BiPaSe₄ (P2/m) | r2SCAN+rVV10 | Vzz at the Bi nucleus 12.8 ×10²¹ V/m² | (Vxx − Vyy)/Vzz at the Bi site 0.35 | absolute value of eQV_zz/h at the bismuth nucleus 131 MHz | highest nuclear quadrupole resonance frequency of bismuth 21.6 MHz | Vzz at the Pa nucleus 18.0 ×10²¹ V/m² | (Vxx − Vyy)/Vzz at the Pa site 0.03